Simulation summary

1. orthorhombic Ga2O3 (space group Fddd, #70): r2SCAN meta-GGA net magnetic moment μ 0.00 Bohr magnetons per atom
2. trigonal Ni3GeS5 (space group P-3m1, #164): r²SCAN+rVV10 net magnetic moment μ 0.17 Bohr magnetons per atom
3. Nb15Al3Sn2 (space group P2/m): r2SCAN meta-GGA theoretical density 7.88 g/cm^3, formation energy ΔEcp relative to the most competing phases 46 meV atom⁻¹, cohesive energy of the solid 5.89 eV per atom, electronic DOS g(EF) 0.83 per eV per atom
4. orthorhombic Pt2GaB2 (space group Pmmn, #59): r2SCAN meta-GGA volume 12.4 Å3/atom
5. orthorhombic LaBiO2 (space group Cmcm, #63): r²SCAN+rVV10 theoretical density 7.62 g/cm^3, formation energy ΔEcp relative to the most competing phases 112 meV atom⁻¹, cohesive energy of the solid 5.64 eV per atom, electronic DOS g(EF) 0.33 per eV per atom
6. FeSeCl7 (space group P1): r²SCAN+U+rVV10 calculated min. direct gap 2.65 eV
7. trigonal NbCr2C2 (space group P-3m1, #164), (01-12) surface plane, no spin: DFT (PBEsol) surface energy γ 2.59 J/m²
8. tetragonal Y3Fe4B4H2 (space group I4/mmm, #139): r2SCAN meta-GGA shear elastic modulus 70 GPa, Young's modulus (Y) 179 GPa
9. tetragonal ScVN2 (space group I4_1/amd, #141): r2SCAN meta-GGA bulk modulus B 237 GPa
10. orthorhombic PtAu2MoO6 (space group Pbcm, #57): r2SCAN meta-GGA volume 14.8 Å3/atom
11. trigonal Rb2PtHg (space group P-3m1, #164): HSE06 hybrid DFT calculated band gap 0.00 eV
12. CeCoPN (space group P4/nmm): r²SCAN+rVV10 (remark: the magnetic order is undecided) maximum on-site magnetic moment 0.62 μB, saturation magnetisation μ_0M_s 0.11 T, absolute value of the spin polarization at EF 26 %, E(lowest non-FM order) − E(FM) -0.1 meV per magnetic atom
13. triclinic Sc2VTe5 (space group P-1, #2): r²SCAN+rVV10 (remark: the magnetic order is undecided) maximum on-site magnetic moment 1.83 μB, saturation magnetisation μ_0M_s 0.00 T, absolute value of the spin polarization at EF 0.00 %, E(lowest non-FM order) − E(FM) 0.0 meV per magnetic atom
14. MnIrB (space group P-62m): r2SCAN meta-GGA theoretical density 12.52 g/cm^3, formation energy ΔEcp relative to the most competing phases 66 meV atom⁻¹, cohesive energy of the solid 5.89 eV per atom, electronic DOS g(EF) 0.39 per eV per atom
15. tetragonal TiNbCrMnNi (space group P4/mmm, #123): r2SCAN meta-GGA (remark: the magnetic order is undecided) maximum on-site magnetic moment 3.13 μB, saturation magnetisation μ_0M_s 0.48 T, absolute value of the spin polarization at EF 35 %, E(lowest non-FM order) − E(FM) 1 meV per magnetic atom
16. monoclinic BaNiTe3 (space group C2/m, #12): r2SCAN meta-GGA theoretical density 6.19 g/cm^3, formation energy ΔEcp relative to the most competing phases 58 meV atom⁻¹, cohesive energy of the solid 3.63 eV per atom, electronic DOS g(EF) 0.27 per eV per atom
17. tetragonal ZrNbGe (space group I4/mmm, #139): the RPA on formation and cohesion (on r²SCAN's orbitals) (remark: from hcp Zr) RPA energy of formation ΔEf -0.77 eV per atom
18. RuWO4 (space group P-421m), (110) surface: r2SCAN meta-GGA VBM depth below vacuum 5.12 eV
19. rhombohedral Be3SiB2 (space group R-3m, #166): r2SCAN meta-GGA net magnetic moment μ 0.00 Bohr magnetons per atom
20. triclinic Rb4KBaMg8Ga8(NO)F48·2H2O (space group P1, #1), (-111) surface plane: r2SCAN meta-GGA (remark: perhaps lowered by a distortion) surface energy γ 0.66 J/m²
21. monoclinic LaSc2NbS6 (space group P2_1/m, #11): r²SCAN+rVV10 volume 20.3 Å3/atom
22. triclinic Ni2SiO5 (space group P-1, #2): r²SCAN+U (remark: the magnetic order is undecided) net magnetic moment μ 0.25 Bohr magnetons per atom
23. orthorhombic HfAlB4 (space group Pbam, #55): r2SCAN meta-GGA net magnetic moment μ 0.00 Bohr magnetons per atom
24. tetragonal ordered Rb0.75Li0.25O2 (space group I4/mmm, #139), (112) surface plane: r2SCAN meta-GGA surface energy γ 0.17 J/m²
25. tetragonal Y2MoO5 (space group P4/m, #83): r2SCAN meta-GGA theoretical density 5.58 g/cm^3, formation energy ΔEcp relative to the most competing phases 29 meV atom⁻¹, cohesive energy of the solid 6.75 eV per atom
26. trigonal LiMn2F9 (space group P321, #150): HSE06 hybrid DFT formation energy -2.52 eV per atom
27. rhombohedral Cu2AgIn3 (space group R-3m, #166): r2SCAN meta-GGA volume 18.8 Å3/atom
28. monoclinic FeScO3 (space group Cm, #8): r2SCAN meta-GGA formation energy -2.67 eV per atom
29. tetragonal Cu2RuO4 (space group P4_1, #76): r2SCAN meta-GGA net magnetic moment μ 0.00 Bohr magnetons per atom
30. Au2RuMoO6 (space group P-1): r²SCAN+U net magnetic moment μ 0.00 Bohr magnetons per atom
31. NbFe2 (space group I4/mmm): r²SCAN+rVV10 net magnetic moment μ 1.24 Bohr magnetons per atom
32. rutile-type ZrO2, (110) surface plane: r2SCAN meta-GGA surface energy γ 1.12 J/m² [experiment: ZrO2 (amorphous): mean surface energy = 0.7 J/m² (surface enthalpy, derived from calorimetric data)]